ordered InSe0.5S0.5 (space group P2/m) by revTPSS -> hole eff. mass (directional harmonic avg.) 0.610 m0
Na2KCsTe2 (space group P4mm) by mBEEF (remark: doubtful) -> hole eff. mass (directional harmonic avg.) 1.170 m0
Li3NbO4 (lithium orthoniobate) (space group Imm2) by DFT (r2SCAN) (remark: doubtful) -> hole eff. mass (directional harmonic avg.) 3.213 m0
Li3Bi (space group Immm) by DFT-PBEsol -> hole eff. mass (directional harmonic avg.) 0.217 m0, Hill shear modulus 23.40 GPa, polycrystalline Young's modulus (Hill) 55.72 GPa, max. Γ phonon freq. (computed cell) 382.2 cm^-1, VRH Poisson's ratio 0.191, isotropic aggregate VP 3.431 km/s